Computed values

diamond-cubic germanium, Ti interstitial defect, at the measured lattice, charge +1, spin 3/2, about Td symmetry, nucleus: Ge with 4 Ge at 2.43 to 2.45 Å, 5.0 Å from the atom with the most spin, mean of 4 alike; r2SCAN on HSE06 geometries (remark: the isotropic part lacks core polarization); isotropic ⁷³Ge hyperfine coupling a: -6.95 MHz; axial ⁷³Ge hyperfine coupling b (A∥ = a + 2b): 0.03 MHz
tetragonal germanium dioxide, Tc on the Ge site, charge 0, spin 3/2, about D2h symmetry, nucleus: Ge with 6 O at 1.86 to 1.91 Å, 3.46 Å from the atom with the most spin, mean of 4 alike; DD-PBE0 on HSE06 geometries (remark: the isotropic part lacks core polarization); isotropic ⁷³Ge hyperfine coupling a: -1.65 MHz; axial ⁷³Ge hyperfine coupling b (A∥ = a + 2b): -0.14 MHz
zinc-blende GeSi, Zn on the Si site, an ordered alloy, charge 0, spin 1, about C3v symmetry, nucleus: Ge with 4 Si at 2.40 to 2.41 Å, 3.91 Å from the atom with the most spin, mean of 6 alike; DD-PBE0 on HSE06 geometries (remark: probably depends on the cell's size; the isotropic part lacks core polarization); isotropic ⁷³Ge hyperfine coupling a: -0.85 MHz; axial ⁷³Ge hyperfine coupling b (A∥ = a + 2b): -0.80 MHz
A-type lanthanum oxide, Al on the La site neighboring Ge on the La site, charge 0, spin 1/2, about C1 symmetry, nucleus: Ge with 3 O at 1.80 to 1.83 Å, part of the defect and with the most spin; PBEsol on HSE06 geometries (remark: this charge is never the stable one; the isotropic part lacks core polarization); isotropic ⁷³Ge hyperfine coupling a: -524 MHz; axial ⁷³Ge hyperfine coupling b (A∥ = a + 2b): -16.1 MHz
wurtzite AlN (space group P63mc), Ge on Al's site next to Zr on Al's site, charge -1, spin 1/2, about Cs symmetry, nucleus: Ge with 3 N at 1.98 to 2.00 Å and 1 Zr at 2.60 Å, part of the defect, 2.6 Å from the atom with the most spin; r2SCAN on HSE06 geometries (remark: the isotropic part lacks core polarization); isotropic ⁷³Ge hyperfine coupling a: 78.2 MHz; axial ⁷³Ge hyperfine coupling b (A∥ = a + 2b): -4.51 MHz